1. Ga2IrSc3 (P4/mmm): r2SCAN Sc 3d partial density of states at the Fermi level per eV per Sc atom 0.37, Ir 5d partial density of states at the Fermi level per eV per Ir atom 0.69, Ga 4s partial density of states at the Fermi level per eV per Ga atom 0.036, Ga 4p partial density of states at the Fermi level per eV per Ga atom 0.16